Within r2SCAN+rVV10, a C atom (in C6H15HfO3; bonded to 3 H and C; one of 3 alike) of the adsorbed product of the step O-H* + Hf(OEt)4 → O-Hf(OEt)3* + EtOH on SiO₂(101) (α-cristobalite, single SiOH: 4.9 nm⁻²) (coverage 0.61 per nm²) (remark: the product may have lower forms) is found to have a C-H bond distance of 1.09 Å, a C-C bond distance of 1.52 Å and a perpendicular height above the outermost heavy atom of the adsorbate-free substrate of 1.7 Å.